- HfZrTiSiO8 (Imm2): PBE (remark: doubtful: it includes the strain energy of another functional's geometry) ΔH_mix relative to HfZrTi2O8 (Imm2) and HfZrSi2O8 (Imm2) -0.654 meV per atom